Within N12, Mo substituting for Nb (site 3 of 3) in HfNb3CN2 (C2) (1 in 15) (remark: doubtful: it includes the strain energy of another functional's geometry) is found to have a ΔE_sub of 0.91 eV.
The As_{Ge} defect (site 1 of 2) in CGe2Si3 (P3m1) (1 in 8) was studied in DFT (LDA) (remark: doubtful: it includes the strain energy of another functional's geometry), where its ΔE_sub equals -0.09 eV.
Within BEEF-vdW, the C_{B} defect in BPt6SbSr2 (R-3m) (1 in 4) (remark: doubtful) is found to have a density of states N(E) averaged over approximately EF ± 0.4 eV of 0.366 states/eV per atom.
Within DFT (LDA), the (100) surface of Ni2Ge3O8 (C2/m) (9.4 Å film) (remark: doubtful: it includes the strain energy of another functional's geometry) is found to have a surface energy of 0.64 J m-2.
The v_{Al}⁰ defect (next to 8 Ag and 4 Al) in Ag6Al5 (Cm) (33-atom cell) was studied in DFT (r2SCAN), where its average outward displacement of the defect's nearest neighbors equals -0.005 angstrom and its maximum displacement of a host atom from its unrelaxed position equals 0.065 angstrom.
The Pb_{i}⁰ defect in Cs2F6Pb (P-3m1) (27-atom cell, from the pure elements) was studied in optPBE-vdW (remark: doubtful: it includes the strain energy of another functional's geometry), where its ΔEf equals -1.17 eV.
the Pd2SrZr (110) surface (P4/mmm) (9.6 Å film) was studied in r²SCAN+SOC, where its calculated band gap Eg equals 0.00 eV.
ordered PbS0.6Te0.4 (R-3m) was studied in HISS, where its calculated Eg^dir equals 0.951 eV and its hole effective mass (harmonic mean over directions) equals 0.179 m_e.
A (001) film of BaY3Ru (about 13 Å thick (on the ordered crystal's own axes)) was studied in DFT (r2SCAN), where its work function equals 2.74 eV.
A vanadium-on-Hf substitution in Hf2MoO6 (C2/m) (25% V) was studied in HISS (remark: doubtful: the cells may differ in a second way, such as a distortion that only some of them made, so their differences needn't come from the stated change), where its calculated maximum bandgap in the neighbourhood of the Fermi energy equals 2.143 eV and its calculated E_gap (HOMO-LUMO) equals 2.143 eV.
CNbRu (P4/nmm) was studied in DFT-PBEsol, where its calculated band gap Eg equals 0.00 eV.
the Al3Au2NiSc2Zr (010) surface (Amm2) (18.7 Å film) was studied in optB86b-vdW, where its density of states N(E) averaged over approximately EF ± 0.2 eV equals 0.660 states/eV per atom.
Within hybrid DFT (HSE06), VZn5Pt3 (Imm2) is found to have a total magnetic moment per atom of 0.28 Bohr magnetons per atom.
Ni9SbTi2 (P4/mmm) was studied in hybrid DFT (HSE06), where its density of states N(E) averaged over approximately EF ± 0.4 eV equals 0.288 states/eV per atom.
Within N12-SX, the (001) surface of BiGaO3 (Pnma) (10.8 Å film) (remark: doubtful: it includes the strain energy of another functional's geometry) is found to have a surface energy of 0.25 J m-2.
Within DFT (r2SCAN), In3Sn (I4/mmm) is found to have a cell length a of 4.625 angstrom, a lattice constant c of 9.919 angstrom, a calculated density of 7.248 g/cc, a mean nearest-neighbor separation of 3.271 angstrom and a shortest interatomic contact of 3.271 angstrom.